Computed values

SrAu$_{2}$Zn$_{2}$ (I4/mmm, tetragonal) was studied in GGA-PBEsol, where its electronic DOS in a window of about ±0.2 eV centered on the Fermi energy equals 0.413 states/eV per atom.
Within r2SCAN+SOC, In$_{2}$Ga$_{5}$P$_{3}$Sb$_{4}$ (R3m, rhombohedral) is found to have a computed HOMO-LUMO gap of 0.000 eV.
V$_{13}$Pd$_{3}$ (Amm2, orthorhombic) was studied in r2SCAN meta-GGA, where its lattice parameter a equals 6.028 angstrom, its cell length b equals 8.521 angstrom and its unit-cell edge length c equals 8.391 angstrom.
Within MACE-MPA-0 (machine-learned potential), a neutral missing Y atom in YWN$_{3}$ (R3c, rhombohedral) (40-atom cell, from the pure elements) is found to have a defect formation energy of 6.70 eV.
the (110) Sc$_{5}$As$_{4}$Se surface (I4/m, tetragonal) (6.0 Å film) was studied in GGA-PBEsol, where its electron work function equals 3.91 eV.
Ti$_{2}$Co$_{3}$Ga (P$\bar{3}$m1, trigonal) was studied in GGA-PBEsol, where its frequency of the lowest Γ-point optical mode (negative values denote imaginary frequencies) equals 100.9 cm⁻¹.
Ag on the Au site (site 2 of 5) in Au$_{14}$ZnIn (P4/mmm, tetragonal) (1 in 28) was studied in r2SCAN meta-GGA, where its lattice parameter a equals 5.895 angstrom, its unit-cell edge length c equals 8.061 angstrom, its mean dopant–neighbour distance over the 12 closest atoms equals 2.935 angstrom and its relative change in mean atomic volume equals -0.066 %.
Within r2SCAN+D3(BJ), a 2D sheet of Hf$_{2}$TiSe$_{4}$Te$_{2}$ (C2/m, monoclinic) (1 layer) is found to have a cleaving energy of 0.35 J/m².
Within GGA-PBEsol, the (010) Cd$_{4}$HgSeTe$_{4}$ surface (Cm, monoclinic) (9.1 Å film) is found to have an ionisation energy of 5.27 eV.
Within r2SCAN meta-GGA, SnSi$_{2}$N$_{4}$ (Pm, monoclinic) is found to have an average bond length from Sn to its 4 closest atoms of 1.997 angstrom.
Within r2SCAN meta-GGA, Te on the Br site (site 1 of 2) in Cs$_{4}$HBr$_{3}$ (Cmmm, orthorhombic) (16.7% Te) is found to have a total spin moment m$_{s}$ of the cell of 1 μ_B and a highest spin magnetic moment among all atomic sites of 0.751 μ_B.
Within r2SCAN+rVV10+SOC, Ta3W3S6SbTe5 (Cm) (middle pair) (remark: doubtful: it includes the strain energy of another functional's geometry) is found to have a pair interaction energy (negative = attractive) of -0.673 eV.
Within HSE06+D3(BJ), Cu substituting for Ni in O1-NiO2 (P-3m1) (1 in 9) is found to have a computed HOMO-LUMO gap of 0.000 eV, a total spin moment m$_{s}$ of the cell of 1 μ_B and a highest spin magnetic moment among all atomic sites of 0.690 μ_B.
Within r2SCAN-L, a neutral missing Y atom (3-fold site) in Y$_{3}$N$_{2}$ (R$\bar{3}$m, rhombohedral) (35-atom cell, N-rich) (remark: doubtful: it includes the strain energy of another functional's geometry) is found to have a defect formation energy of -0.04 eV.
Within optB88-vdW, the (10-10) surface of Ca6PdBi2 (P-62m) (7.2 Å film) (remark: doubtful: it includes the strain energy of another functional's geometry) is found to have a surface formation energy of 0.66 J/m².
The (10-10) surface of BaPdO3 (P63mc) (9.8 Å film) was studied in DFT-LDA, where its ionisation energy equals 3.65 eV.
Na$_{2}$LiScCl$_{6}$ (R3, rhombohedral) was studied in DSH, where its computed max. energy gap near E$_{F}$ equals 8.144 eV and its computed HOMO-LUMO gap equals 8.144 eV.
Within r2SCAN meta-GGA, the (110) Nb$_{2}$VAu surface (P4/mmm, tetragonal) (6.8 Å film) is found to have an electronic DOS in a window of about ±0.2 eV centered on the Fermi energy of 0.822 states/eV per atom.
Within v2-sregTM, the (100) Zr$_{4}$Ru surface (I4/m, tetragonal) (11.7 Å film) is found to have an electronic DOS in a window of about ±0.2 eV centered on the Fermi energy of 1.183 states/eV per atom.
As on the S site (site 2 of 2) in a sheet of Mo$_{2}$S$_{2}$SeTe (8.33% As) was studied in GGA-PBEsol (remark: doubtful), where its electron work function equals 5.02 eV.
Sb on the Ca site in cubic calcium metasilicate perovskite (Pm$\bar{3}$m, cubic) (1 in 8) was studied in HSE06 hybrid DFT (remark: doubtful: it includes the strain energy of another functional's geometry), where its ΔE$_{sub}$ equals 9.51 eV.
The (10-10) surface of La2Cu3Ga6 (P-62m) (13.1 Å film) was studied in HSE06 hybrid DFT, where its computed bandgap energy equals 0.00 eV.
Within HSE06 hybrid DFT, the (010) RaAg$_{2}$SnS$_{4}$ surface (I222, orthorhombic) (3.6 Å film) is found to have a surface formation energy of 0.22 J/m².
NbPtAu (Cmcm) was studied in SevenNet-l3i5 (machine-learned potential), where its compression modulus equals 196 GPa.